Calculated properties

CsMgF3 (Pm-3m), started as I4/mcm by PBEsol => energy relative to the Pm-3m structure 0.00 meV/atom